First-principles data

We ran r²SCAN on Y6Rh2AlIn5Ge4 (Amm2) and found that its DOS within ~0.4 eV of E_F is 0.322 states/eV per atom and its Y₃RhAl₃Ge₂–Y₃RhIn₃Ge₂ mixing energy (P-62m endmembers as reference) is 1.497 meV per atom.
We ran r²SCAN on Ge substituting for Mn (4-fold site) in LaMn7O12 (Im-3) (1 in 14) and found that its a-axis lattice constant is 7.482 Å, its ⟨d⟩ from the doped site to its 4 NNs is 1.838 Å and its relative variation of the volume per atom is 0.988 %.
We ran r2SCAN+D3(BJ) on a (101)-oriented surface of tetragonal ordered Rb₂S₀.₅Se₀.₅ (P4/mmm, tetragonal) (9.0 Å film) and found that its surface energy is 0.2 J/m2.
When orthorhombic Zr₂CoGe (Pmc2₁, orthorhombic) is calculated with PET-OMat-S (machine-learned potential), the G_H is 61.52 GPa, the E_Hill is 159.8 GPa, the ν_VRH is 0.298, the longitudinal sound velocity v_l (polycrystalline) is 5.413 km s⁻¹, the isotropic aggregate V_S is 2.902 km s⁻¹ and the θ_D from elastic constants is 369.2 K.
When Rb2SnZn2Te4 (C2/m) is calculated with HSE, the calculated E_g is 1.0 eV.
We ran optB86b-vdW on triclinic ZnTiO₃ (P-1, triclinic) and found that its calculated minimum direct energy gap is 3.312 eV. Measurements on ZnTiO3 (R-3) find a band gap of 3.06 eV.
We ran r²SCAN on Hf6Co4Si3Ge3 (Amm2) and found that its average volume per atom is 15 Å³ per atom.
We ran r2SCAN+rVV10 on a sheet of AsSe2 (C2/m) (2 layers) and found that its harmonic mean of the directional hole effective masses is 0.282 m_e.
We ran HISS on tetragonal Cs₃MnI₅ (I4/mcm, tetragonal) and found that its calculated largest energy gap near the Fermi level is 4.759 eV, its calculated energy separation between the highest filled and lowest empty states is 4.759 eV and its maximum local spin moment is 4.659 μ_B.
We ran DD-PBE0 on Bi substituting for Mn in CsMnCl3 (Pm-3m) (1 in 8) and found that its total magnetization of the cell is 4 μ_B and its maximum local spin moment is 4.543 μ_B.
When the neutral C vacancy (next to 1 Si and 3 Ti) in trigonal WTiSi₃C₅ (P3m1, trigonal) (40-atom cell) is calculated with r2SCAN+SOC, the DOS within ~0.4 eV of E_F is 0.308 states/eV per atom.
When the (100) surface of SrBe2N2 (I4/mcm) (11.2 Å film) is calculated with SG4, the calculated E_g is 1.7 eV.
We ran OFR2 on the neutral Ge vacancy in cubic Rh₂CuGe (Fm-3m, cubic) (32-atom cell) and found that its DOS within ~0.4 eV of E_F is 0.818 states/eV per atom.
When an Al substitutional on P in chalcopyrite-type CuPN₂ (1 in 8) is calculated with r²SCAN, the a-axis lattice constant is 4.469 Å, the unit-cell edge length c is 7.804 Å, the ⟨d⟩ from the doped site to its 4 NNs is 1.838 Å and the relative variation of the volume per atom is 1.854 %.
When monoclinic ordered Cs₀.₆Rb₀.₄I (C2/m, monoclinic) is calculated with GGA-PBEsol, the frequency of the lowest Γ-point optical mode (negative values denote imaginary frequencies) is 26.29 cm-1.
When the (010) surface of Bi3PS3 (P21/m) (4.1 Å film) is calculated with r²SCAN, the CBM depth below vacuum is 4.1 eV.
When a (11-20)-oriented surface of hexagonal Y₂AuCuSi₂ (P-6m2, hexagonal) (8.3 Å film) is calculated with HSE12 (remark: doubtful: this k-mesh is coarse for a metal), the work function Φ is 3.8 eV.
We ran rev-vdW-DF2 on WSSe (Pnnm) and found that its median of the optical transition energies is 4.149 eV.
When a sheet of HfPt2Se3Te3 (Cm) (2 layers) is calculated with EV93, the E_vac − E_VBM is 4.3 eV.
When monoclinic Co₇NiB₈ (Pm, monoclinic) is calculated with OFR2 (remark: doubtful: the average over energy may be far from the value at the Fermi level itself, and can even change the other way), the DOS within ~0.4 eV of E_F is 0.325 states/eV per atom.
When Cu2AgTaSSe3 (Cm) is calculated with BEEF-vdW, the average volume per atom is 26 Å³ per atom.
When a neutral N interstitial in tetragonal TiPt₆Ga (P4/mmm, tetragonal) (32-atom cell, from the pure elements) is calculated with GGA-PBEsol, the energy of formation is 2.5 eV.
We ran r²SCAN on monoclinic Ni₅Co₃Cu₃ (Cm, monoclinic) (remark: doubtful: it includes the strain energy of another functional's geometry) and found that its formation enthalpy is 0.1 eV per atom.
We ran PET-OMAD-S (machine-learned potential) on orthorhombic ZrNb₂Pt (Ama2, orthorhombic) and found that its formation enthalpy is -0.5 eV per atom.
We ran HSE on tetragonal CaMgGa₂ (P4/mmm, tetragonal) and found that its DOS within ~0.4 eV of E_F is 0.280 states/eV per atom.
When hexagonal Ca₅Ir₃S₁₂ (P-62m, hexagonal) is calculated with vdW-DF-cx (remark: doubtful: it includes the strain energy of another functional's geometry), the formation enthalpy is -1.3 eV per atom.
When Pt2B (P63/mmc) is calculated with r²SCAN, the calculated E_g is 0.0 eV.
We ran HISS+SOC on a (110)-oriented surface of tetragonal Ca₅Ag (P4/mmm, tetragonal) (10.7 Å film) and found that its work function Φ is 2.8 eV.
We ran MACE-MPA-0 (machine-learned potential) on tetragonal Ga₂SbBi (I-42d, tetragonal) and found that its formation enthalpy is -0.1 eV per atom.
When trigonal Cr₂Se₃ (P-31c, trigonal) is calculated with GGA-PBEsol (remark: doubtful: the average over energy may be far from the value at the Fermi level itself, and can even change the other way), the spin polarisation in the vicinity of the Fermi level is 72.44 %.
When a Hf substitutional on Pt in pyrite-type PtN₂ (1 in 8) is calculated with GLLB-SC, the calculated largest energy gap near the Fermi level is 0.888 eV and the calculated energy separation between the highest filled and lowest empty states is 0.888 eV.
We ran SevenNet-0 (machine-learned potential) on orthorhombic Mg₄Cd₂Y₃Ag₃ (Imm2, orthorhombic) and found that its average volume per atom is 22 Å³ per atom.